Simulation summary

wurtzite CSi (starting from the wurtzite structure) was studied in DFT-r2SCAN, where its energy relative to the R3m phase equals 3.45 meV per atom.